compound  symmetry  system  theory  remark  result
Mo/TaN/Mo via interface, bcc (110) on both sides, with ≈15 Å of melt-quenched TaN  -  mean of 3 small samples, listed from the bottom up, close-packed rows parallel  DFT-r2SCAN  this method missed its lab check; a learned potential made the glass; it has moments that may be an artifact  W$_{sep}$ (rigid) at the weakest rigid cut 4.99 J m⁻²; W$_{sep}$ (relaxed) at the weakest rigid cut 3.19 J m⁻²
about 5 Å of melt-quenched TaN sandwiched between fcc Rh(111) contacts  -  the lowest in energy of 3 small samples, listed from the bottom up, close-packed rows parallel, the two leads aligned  RPBE  the same calculation in r2SCAN missed its lab check; a learned potential made the glass  W$_{sep}$ (rigid) at the weakest rigid cut 2.91 J m⁻²; W$_{sep}$ (relaxed) at the weakest rigid cut 2.74 J m⁻²; rigid work of adhesion of the bottom Rh/TaN interface 4.86 J m⁻²; unrelaxed work of separation of the TaN/upper Rh interface 4.16 J m⁻²
hcp Ru(0001) / about 5 Å of melt-quenched TaN / hcp Ru(0001) junction  -  the lowest in energy of 3 small samples, listed from the bottom up, close-packed rows parallel  DFT-r2SCAN  this method missed its lab check; a learned potential made the glass  W$_{sep}$ (rigid) at the weakest rigid cut 4.33 J m⁻²; W$_{sep}$ (relaxed) at the weakest rigid cut 1.66 J m⁻²; rigid work of adhesion of the bottom Ru/TaN interface 5.22 J m⁻²; unrelaxed work of separation of the TaN/upper Ru interface 4.93 J m⁻²
PbS  Fm-3m  cleavage on the (110) plane, cut between atomic planes 2.11 Å apart, with Pb and S outermost on both sides  r²SCAN+rVV10 on r²SCAN geometries  not checked against measurements  rigid decohesion energy (sum over both surfaces, no relaxation) 1.554 J m⁻²; maximum traction under rigid separation (estimated at the r2SCAN peak-traction opening) 8.34 GPa